Simulation summary

* aqueous oxidation of the Si-B bond of Si(OH)3-BH3⁻ (a cluster model of boron-doped silicon) by HO2⁻, one-step oxidation pathway at c_etchant = 1 M, model with 3 additional explicit H₂O: ωB97M-V/SMD//B3LYP-D4 (remark: this method missed its lab check; continuum solvation is poor at so high a charge) ΔE_elec of the reactant complex vs. separated reactants -48.5 kJ/mol, electronic energy of the transition state relative to the separated reactants (Si-O forms, B-O forms, Si-B breaks, O-O breaks and H transfer) 27.6 kJ/mol, electronic energy of the post-reactive complex measured from the reactants at infinite separation -551.0 kJ/mol
* the aqueous oxidation of the Si-As bond of SiH2(OH)-AsH2 (a cluster model of arsenic-doped silicon) by H2O2 with F⁻, 3 further explicit waters, etchant at 1 mol/L, its parts already together, multistep oxidation: ωB97M-V/SMD//B3LYP-D4 (remark: this method missed its lab check) ΔE_elec of the reactant complex vs. separated reactants -41.2 kJ/mol, electronic energy of TS1 (Si–F bond formation) relative to the isolated reactants -10.6 kJ/mol, electronic energy change from the separated reactants to the first intermediate (adduct) -30.2 kJ/mol, TS2 electronic energy (Si-As bond breaks, vs. free reactants) -29.2 kJ/mol, electronic energy of the post-cleavage intermediate Int2 (new ligand on the central atom) relative to the separated-reactant asymptote -33.3 kJ/mol, electronic energy of the third transition state relative to the separated reactants (As-O forms, O-O breaks and 2 H transfers) 33.2 kJ/mol
* reaction of aqueous HF with SiH(SiH3)2-H (a cluster model of silicon) that breaks the Si-H bond, 1 further explicit water, etchant at 1 mol/L, direct path with no adduct: ωB97M-V/SMD//B3LYP-D4 (remark: this method missed its lab check) ΔE_elec of the reactant complex vs. separated reactants -12.3 kJ/mol, electronic energy of the transition state relative to the separated reactants (Si-F forms, Si-H breaks and H transfer) 105.8 kJ/mol, electronic energy of the post-reactive complex measured from the reactants at infinite separation -60.1 kJ/mol
* the aqueous oxidation of the Si-H bond of SiH2(CH3)-H (a cluster model of hydrogen-rich SiC or SiCO) by HO2⁻, 3 further explicit waters, etchant at 1 mol/L, multistep oxidation: ωB97M-V/SMD//B3LYP-D4 (remark: this method missed its lab check) ΔE_elec of the reactant complex vs. separated reactants -15.5 kJ/mol, electronic energy of TS1 (Si–O bond formation) relative to the isolated reactants -12.3 kJ/mol, adduct-intermediate electronic energy measured from the reactants at infinite separation -19.4 kJ/mol, electronic energy of the second transition state relative to the separated reactants, H-O forms, Si-H breaks, O-O breaks and H transfer 40.0 kJ/mol, electronic energy of the post-reactive complex measured from the reactants at infinite separation -476.3 kJ/mol
* aqueous hydrolysis by water of the Zr-O bond in the zirconium silicate cluster model Zr(OSiH3)2(OH)-OSiH3, 3 extra explicit H2O, pure water, hydrolysis reaction: ωB97M-V/SMD//B3LYP-D4 (remark: this method missed its lab check; includes the metal's uptake of water; the metal may hold too few waters; forms with a further bridge, which can be much lower, were left out) ΔE_elec of the reactant complex vs. separated reactants -97.6 kJ/mol, electronic barrier to Zr–O bond scission measured from the separated reactants -46.0 kJ/mol, electronic energy of the post-reactive complex measured from the reactants at infinite separation -66.1 kJ/mol
* oxidation of the Ge–Si bond in the SiGe cluster model GeH(SiH3)2-SiH3 by ClO⁻ in water, stepwise oxidative pathway, 1 M etchant, 3 added explicit waters: ωB97M-V/SMD//B3LYP-D4 (remark: this method missed its lab check) ΔE_elec of the reactant complex vs. separated reactants -31.5 kJ/mol, electronic energy of TS1 (Si–O bond formation) relative to the isolated reactants -26.4 kJ/mol, ΔE_elec(IM), bond not yet cleaved, referenced to separated reactants -30.5 kJ/mol, electronic energy of the second transition state relative to the separated reactants (Ge-O forms, Ge-Si breaks and O-Cl breaks) -17.2 kJ/mol, electronic energy of the post-reactive complex measured from the reactants at infinite separation -449.2 kJ/mol
* OH⁻-induced Ge–O bond breaking in the oxidized-SiGe model compound Ge(OH)3-OSiH3 in water, no further explicit waters, etchant at 1 mol/L, associative path: ωB97M-V/SMD//B3LYP-D4 (remark: this method missed its lab check; with so few waters the separated reactants lie too high, so the etchant seems too reactive) ΔE_elec of the reactant complex vs. separated reactants -89.8 kJ/mol, TS1 electronic energy relative to infinitely separated reactants (Ge-O bond forming, H transferring) -50.2 kJ/mol, adduct-intermediate electronic energy measured from the reactants at infinite separation -126.7 kJ/mol, TS2 electronic energy (Ge-O bond breaks, vs. free reactants) -85.2 kJ/mol, electronic energy of the post-reactive complex measured from the reactants at infinite separation -91.4 kJ/mol
* scission of the Si-N bond of SiH(OH)2-NHSiH3 (a Si3N4 model cluster) by H2PO4⁻ in aqueous solution, associative pathway, 3 additional explicit waters, etchant concentration 1 mol/L: ωB97M-V/SMD//B3LYP-D4 (remark: this method missed its lab check) ΔE_elec of the reactant complex vs. separated reactants -55.7 kJ/mol, electronic energy of TS1 (Si–O bond formation) relative to the isolated reactants -14.5 kJ/mol, adduct-intermediate electronic energy measured from the reactants at infinite separation -70.4 kJ/mol, electronic energy of the post-reactive complex measured from the reactants at infinite separation -82.4 kJ/mol